First-principles data

[r²SCAN] hexagonal beryllium (Be) (P6_3/mmc), ε_biax = +1.6% in the (0001) plane: lowest ω_opt(Γ) (< 0 if imaginary) = 470.4 cm⁻¹